ordered Ga0.75Al0.25As (P1), neutral As-on-Ga antisite defect (As_Ga) (site 2 of 3), 32-atom supercell under +1% (001) biaxial strain ({311} of the parent cubic lattice), pure-element chemical potentials by PW91 (remark: doubtful: it includes the strain energy of another functional's geometry) → energy of formation 2.15 eV
tetragonal GaAgS2 (110) surface, thickness t = 4.1 Å by HSE06@PBE → calculated lowest direct band-gap energy E_dir 3.837 eV; vs lab value: bulk GaAgS2 (I-42d): band gap = 2.67 eV